Simulation summary

According to DFT (PBEsol), a neutral Ge vacancy in PtPdGeSi [Pmc21] (32-atom cell, from the pure elements) has a formation energy E_f of 1.06 eV. At the SevenNet-l3i5 (machine-learned potential) level, a neutral Ge-on-Sn antisite (site 2 of 2) in SnSiGe2 [R3m] (32-atom cell, from the pure elements) shows a formation energy E_f of -0.13 eV. At the PET-OMat-S (machine-learned potential) level, V_{Zn} (q = 0) in zinc oxide (36-atom simulation cell, Zn-rich chemical potentials) shows a formation energy E_f of 5.27 eV. At the AM05 level, Ge_{i} (q = 0) in SnSi4C2Ge3 [Cm] (pure-element reservoirs, 30-atom supercell) (remark: doubtful: it includes the strain energy of another functional's geometry) shows a formation energy E_f of 1.81 eV. According to DFT (PBEsol), V_{Ge} (q = 0) (site 1 of 3) in ordered Si0.5Ge0.5 [P3m1] (biaxial ε_∥ = +1.5% in (0001) ({111} in cubic indices), 24 atoms/cell, Ge-rich chemical potentials) has a formation energy E_f of 3.14 eV. According to DFT (PBEsol), V_{Mg} (q = 0) in ordered Mg0.5Zn0.5O [R-3m] (pure-element reservoirs, 28-atom supercell) has a formation energy E_f of 7.23 eV. At the DFT-LDA level, In_{Al} (q = 0) in ordered In0.5Al0.5Sb [P-4m2] (pure-element reservoirs, 32-atom supercell) (remark: doubtful: it includes the strain energy of another functional's geometry) shows a formation energy E_f of 0.07 eV. According to SevenNet-0 (machine-learned potential), V_{Zr} (q = 0) (site 1 of 2) in ordered Hf0.4Zr0.6N [C2/m] (pure-element reservoirs, 30-atom supercell) has a formation energy E_f of 2.46 eV.